Computed values

With PET-OMat-S (machine-learned potential), we obtain for the neutral V(Cl) defect in AgCsBr2Cl [I4/mmm, No. 139] (30-atom cell, from the pure elements) a formation energy E_f of 1.01 eV.
With LDA, we obtain for the neutral Se(Ga) defect (next to 1 Ga and 3 Se) in Ga2SeS [R3m, No. 160] (28-atom cell, from the pure elements) (remark: doubtful: it includes the strain energy of another functional's geometry) a formation energy E_f of 3.10 eV.
Calculations on the neutral V(La) defect (7-fold site) in Pt3La3Ge [P-1, No. 2] (28-atom cell, from the pure elements) with r2SCAN yield a formation energy E_f of 3.29 eV.
With PET-OMat-S (machine-learned potential), we obtain for the neutral C(i) defect in Ni3CoFe2 [Cmmm, No. 65] (36-atom cell, from the pure elements) a formation energy E_f of 0.84 eV.
Calculations on the neutral Ru(i) defect in RuBaSbO6 [P312, No. 149] (27-atom cell, from the pure elements) with r2SCAN yield a formation energy E_f of 2.43 eV.
Calculations on a neutral Cl vacancy in Rb2GeClBr3 [Immm] (35-atom cell, from the pure elements) with r2SCAN (remark: doubtful: it includes the strain energy of another functional's geometry) yield a formation energy E_f of 3.21 eV.
Calculations on a neutral Si vacancy (site 2 of 15) in SnSi15 [P3m1] (64-atom cell, Sn-rich) with HSE06 (remark: doubtful: it includes the strain energy of another functional's geometry) yield a formation energy E_f of 1.17 eV.
Calculations on a neutral Y vacancy in YScB4 [P6/mmm] (24-atom cell, from the pure elements) with r2SCAN+rVV10 yield a formation energy E_f of 4.19 eV.
With HSE06, we obtain for a neutral S vacancy (site 1 of 4) in CdZn3S4 [R3m] (32-atom cell, from the pure elements) (remark: doubtful: it includes the strain energy of another functional's geometry) a formation energy E_f of 3.86 eV.
Calculations on the neutral V(Se) defect (site 1 of 4) in Ga3InSe4 [Pmm2, No. 25] (32-atom cell, from the pure elements) with TM (remark: doubtful: it includes the strain energy of another functional's geometry) yield a formation energy E_f of 3.16 eV.
Calculations on a neutral Pb-on-Te antisite (site 4 of 4) in Pb5SnTe6 [P2/m] (24-atom cell, from the pure elements) with vdW-DF-C09 (remark: doubtful: it includes the strain energy of another functional's geometry) yield a formation energy E_f of 2.24 eV.
With r2SCAN, we obtain for the neutral V(Cs) defect in PdCs2H2 [I4/mmm, No. 139] (25-atom cell, from the pure elements) a formation energy E_f of 1.82 eV.
With HSE06, we obtain for the neutral Vac(Si) defect (next to 2 Si, 2 Ti, 4 V and 3 Zr) in V4Ti3Zr3Si6 [Amm2, No. 38] (32-atom cell, from the pure elements) (remark: doubtful: it includes the strain energy of another functional's geometry) a formation energy E_f of 4.09 eV.
With MACE-MPA-0 (machine-learned potential), we obtain for the neutral Li(i) defect in Pb8S3SeTe4 [R-3m, No. 166] (32-atom cell, from the pure elements) a formation energy E_f of -0.79 eV.
With PET-OMat-S (machine-learned potential), we obtain for the neutral V(Sn) defect in PtSnZrS6 [Cm, No. 8] (36-atom cell, from the pure elements) (remark: doubtful: it includes the strain energy of another functional's geometry) a formation energy E_f of 3.39 eV.
Calculations on the neutral V(Pb) defect (site 3 of 4) in SnCd3Pb4Se8 [Pm, No. 6] (32-atom cell, from the pure elements) with SevenNet-l3i5 (machine-learned potential) yield a formation energy E_f of 1.33 eV.
With r2SCAN, we obtain for the neutral Ti(Sn) defect in SnPt6Ti [P4/mmm, No. 123] (32-atom cell, from the pure elements) a formation energy E_f of -1.89 eV.
With r2SCAN, we obtain for a neutral Pt-on-Ti antisite in TiCo2Pt [P42/mmc] (32-atom cell, from the pure elements) (remark: doubtful) a formation energy E_f of 2.00 eV.
With BEEF-vdW, we obtain for the neutral V(Ru) defect in AuRuNb6 [Pm-3, No. 200] (32-atom cell, from the pure elements) (remark: doubtful: it includes the strain energy of another functional's geometry) a formation energy E_f of 4.34 eV.
Calculations on the neutral Vac(O) defect (next to 2 Al and 1 V) in VAlO4 [P2/c, No. 13] (24-atom cell, from the pure elements) with r2SCAN yield a formation energy E_f of 3.92 eV.
Calculations on the neutral V(In) defect (site 3 of 3) in In3Sc2YN6 [Pmm2, No. 25] (24-atom cell, from the pure elements) with N12 (remark: doubtful) yield a formation energy E_f of 3.85 eV.
With HSE06, we obtain for the neutral V(Pt) defect (8-fold site) in Sn5Pt5Nb4 [I-4, No. 82] (28-atom cell, from the pure elements) (remark: doubtful: it includes the strain energy of another functional's geometry) a formation energy E_f of 4.78 eV.
With r2SCAN+D4, we obtain for the neutral As(Cu) defect (12-fold site) in Cu6CaAs2 [P4/mmm, No. 123] (36-atom cell, from the pure elements) (remark: doubtful: it includes the strain energy of another functional's geometry) a formation energy E_f of -0.40 eV.
Calculations on the neutral V(P) defect (site 1 of 3) in NiIr3La2P4 [P-4m2, No. 115] (40-atom cell, from the pure elements) with optB88-vdW (remark: doubtful: it includes the strain energy of another functional's geometry) yield a formation energy E_f of 1.75 eV.
Calculations on the neutral V(Y) defect in Al3GaZn4Y2 [P-4m2, No. 115] (30-atom cell, from the pure elements) with r2SCAN yield a formation energy E_f of 3.89 eV.
With r2SCAN+rVV10, we obtain for a neutral Cu-on-Zn antisite (next to 7 Cu and 1 Ni) in NiCu2Zn3 [P-3m1] (36-atom cell, from the pure elements) (remark: doubtful) a formation energy E_f of 0.33 eV.
Calculations on the neutral V(N) defect (next to 1 Mo and 3 Nb) in Al3MoNb2N6 [P3m1, No. 156] (48-atom cell, from the pure elements) with MACE-MPA-0 (machine-learned potential) yield a formation energy E_f of 1.45 eV.
With LDA, we obtain for the neutral V(Br) defect in Ag2LiRbBr4 [I222, No. 23] (32-atom cell, from the pure elements) (remark: doubtful: it includes the strain energy of another functional's geometry) a formation energy E_f of 3.54 eV.
With r2SCAN, we obtain for the neutral V(Ga) defect (next to 1 N) in Ga5N2PAs2 [Cm, No. 8] (30-atom cell, from the pure elements) a formation energy E_f of 2.42 eV.
With r2SCAN, we obtain for the neutral V(Ni) defect (next to 4 Mn, 2 Ni and 6 Pd) in Ni3Pd2CoMn2 [Pmm2, No. 25] (32-atom cell, from the pure elements) a formation energy E_f of 1.28 eV.
Calculations on the neutral V(Pt) defect (site 1 of 5) in PdPt14W [P4/mmm, No. 123] (32-atom cell, from the pure elements) with BEEF-vdW (remark: doubtful: it includes the strain energy of another functional's geometry) yield a formation energy E_f of 0.48 eV.
Calculations on the neutral Cd(i) defect in Cd2MgSe3 [Cm, No. 8] (24-atom cell, from the pure elements) with r2SCAN-L (remark: doubtful: it includes the strain energy of another functional's geometry) yield a formation energy E_f of 2.72 eV.